Calculated properties

Q: What does HLE16 give for Pt at the Ni position (PtNi) (site 1 of 2) in rhombohedral SrNi<sub>4</sub>O<sub>8</sub> in R-3m (1 in 8)?
A: The net spin moment of the cell is 3.996 μB and the largest spin moment on one atom is 1.518 μB.

Task: estimate the HSE result for a neutral Ti vacancy defect (VTi) (next to 4 Ge, 6 Si and 4 Ta) in monoclinic ordered TiTaGe<sub>1.5</sub>Si<sub>2.5</sub> in C2 (24-atom cell).
Answer: density of states within about 0.4 eV of the Fermi level 0.229 states/eV per atom

Task: estimate the evGW@r2SCAN result for In3Ga3PAs5 in Cm.
Answer: calculated widest gap near the Fermi level 0.805 eV and calculated gap between filled and empty levels 0.805 eV

Task: estimate the r²SCAN result for a neutral O interstitial (O<sub>i</sub>) in trigonal TaSn<sub>2</sub> in P3<sub>1</sub>12 (27-atom cell, Ta-rich).
Answer: formation energy -1.16 eV

Q: What does MACE-MPA-0 (machine-learned potential) give for tetragonal CaRhSiN in P4/nmm?
A: The volume is 15.7 Å³ per atom.

Task: estimate the PET-OMat-S (machine-learned potential) result for I substituting for Se (next to 3 Cu and 3 Hf) in Cu2HfSe3 in P-1 (1 in 12).
Answer: substitution energy 1.27 eV

Q: What does HSE03 give for the orthorhombic RuFeIr<sub>4</sub>(110) surface in Pmmm (6.5 Å film)?
A: The density of states within about 0.2 eV of the Fermi level is 0.761 states/eV per atom, the spin polarisation near the Fermi level is 3.25 % and the largest spin moment on one atom is 3.506 μB.

Q: What does HISS give for a neutral Sb antisite on the As site (SbAs) in cubic PtSbAs in P2<sub>1</sub>3 (48-atom cell)?
A: The calculated widest gap near the Fermi level is 0.532 eV and the calculated gap between filled and empty levels is 0.532 eV.

Q: What does HSE give for monoclinic AgCdGaSe<sub>3</sub> in Cc?
A: The volume is 26.4 Å³ per atom.

Q: What does r²SCAN give for a neutral W vacancy in Nb4WC2N3 in P-6m2 (40-atom cell, from the pure elements)?
A: The formation energy is 3.37 eV.

Task: estimate the HSEsol result for Fe at the Pd position (FePd) (site 1 of 3) in rhombohedral Pd<sub>3</sub>CuSe<sub>6</sub> in R3 (1 in 12).
Answer: density of states within about 0.4 eV of the Fermi level 0.287 states/eV per atom

Q: What does GGA-PBEsol give for a neutral Te vacancy in Rb2TeSe2 in Cc (30-atom cell)?
A: The net spin moment of the cell is 0.001 μB and the largest spin moment on one atom is 0.116 μB.